Calculated properties

| crystal | space group | case | method | remark | result |
|---|---|---|---|---|---|
| low-cristobalite SiO₂ (101) facet terminated by single silanols at 4.9/nm² | - | surface O atom (bonded to H and Si, and to Zr of the adsorbate; level with the adsorbate-free surface's top heavy atom) beside the adsorbed product of the step O-ZrCl3* + NH3 → O-ZrCl2(NH2)* + HCl (earlier: ZrCl4 binds at O-H and loses Cl as HCl), adsorbed at a surface density of 0.61 × 10¹⁴ per cm² | HSE06 ΔSCF on r2SCAN+rVV10 geometries | its lab check passed, but had no case like this; the product may have lower forms | O 1s core-electron binding energy (CEBE) from the adsorbate-free substrate's vacuum level on a scale anchored to one measured line 539.50 eV; O 1s BE shift from the substrate signal 1.55 eV |
| NbAu₂ | No. 191 | (112̄0)-oriented single crystal, current in the (112̄0) plane at 90° to [0001], completely diffuse boundary scattering at the surfaces | PBEsol + a Boltzmann size-effect model | not checked against measurements; its bulk resistivity comes from a calculation that missed its lab check; the phonons aren't converged; the lattice has imaginary phonons at 295 K in one or more functionals | line resistivity at 295 K (5 nm CD, aspect ratio 1) 79.3 uOhm cm; line resistivity at 295 K (10 nm CD, aspect ratio 1) 51.7 uOhm cm; line resistivity at 295 K (20 nm CD, aspect ratio 1) 37.5 uOhm cm |
| amorphous Al₂O₃ with a surface OH density of 7.2 nm⁻² | - | Al atom (bonded to 3 C, and to O of the surface) of intact adsorbed AlMe3, adsorbed at a surface density of 0.90 × 10¹⁴ per cm² | r2SCAN ΔSCF on r2SCAN+rVV10 geometries | its lab check passed, but had no case like this; one small patch, and a learned potential made the glass; the surface is metastable, as it has a lower form; at best metastable, as a reacted form is lower; a bond of the surface opens | Al 2p3/2 BE shift from the substrate signal -2.20 eV; initial-state contribution to the Al 2p3/2 core-level shift relative to the substrate peak -2.25 eV; Al 2p3/2 core-level shift from the substrate line (final-state part only) 0.05 eV |
| dissociation of gaseous Ir(PF₃) into Ir and PF₃ | - | - | PBE0-D3(BJ)//ωB97X-D3(BJ) | not checked against measurements; includes a large, rough spin-orbit shift | bond dissociation energy at 0 K 2.57 eV |
| charge-compensated Gd/Ge co-doped polar orthorhombic ZrO₂ (Pca2_1) with Gd on 6.25% and Ge on 3.12% of cation sites and vacancies on 1.56% of O sites | - | mechanically free, single Zr₂₉Gd₂GeO₆₃ SQS, monodomain, long axis as 1, polarization as 3, sign of P taken from the fluorite reference | LDA | not checked against measurements; functionals disagree widely | piezoelectric stress constant e33 -1.70 C m⁻² |
| silicon-doped rocksalt AlN, dopant site fraction 12.5%, compensating cation-vacancy site fraction 4.17% | - | fully relaxed, single Al₄₀Si₆N₄₈ SQS | r2SCAN+rVV10 | - | volume/cation 16.16 Å³ |
| 180° domain wall on (010) in polar orthorhombic (Pca21) ZrO₂ | - | tetragonal arrangement kept, polar layers translated by half a lattice period, biaxial strain +2% across the polar direction | r²SCAN | not checked against measurements | domain-wall energy 189.2 mJ/m²; rigid-wall hopping barrier for one step, O staying in its cation tetrahedron 18.2 mJ/m²; polarisation change across the wall, with oxygen remaining in its cation tetrahedron 84.7 μC/cm2 |
| gaseous Ta(NtBu)(NMe2)2 | - | name: (tert-butylimido)bis(dimethylamido)tantalum | r2SCAN-D4//ωB97X-D3(BJ) | not checked against measurements | first vertical ionization energy 6.44 eV; adiabatic ionization potential 5.83 eV; vertical electron affinity (VEA) 0.35 eV; EA_ad 0.43 eV; anion vertical detachment energy 0.43 eV |